Computed values

Y4MnFe3O12 (yttrium manganese iron oxide) (Pc, No. 7)
functional: r²SCAN
largest atom-resolved magnetic moment: 3.81 μB
saturation magnetic polarisation Js: 0.00 T
energy advantage of parallel spin alignment over the best alternative arrangement: -195 meV per magnetic atom